DFT results

At the r2SCAN meta-GGA level, cobalt pyroborate (space group P-1, triclinic) shows a D_calc of 4.20 g/cm^3 and a decomposition energy ΔEd (compound minus competing phases) of 56 meV atom⁻¹.